First-principles data

r2SCAN gives a silicon vacancy near the interface of SiO₂ with the (001) surface of relaxed Si₀.₅Ge₀.₅ (1.8 Å into the Si0.5Ge0.5 from interface 2, at a site bonded to 1 Ge + 1 O + 2 Si) (remark: one site in one model; one charge is only metastable; the defect moves or rebonds away from this site; includes a wider rearrangement of the stack; the same calculation in HSE06 missed its lab check) a +2/+1 trap level above the Si₀.₅Ge₀.₅ valence band edge of -0.48 eV. HISS predicts that a Ge vacancy with added 2 H near the interface of pseudomorphic Si0.5Ge0.5 on Si(001) (3.5 Å from interface 1 on the Si₀.₅Ge₀.₅ side) (remark: one site in one model; the same calculation in HSE06 missed its lab check) has a 0/-1 trap level above the Si₀.₅Ge₀.₅ valence band edge of 0.60 eV.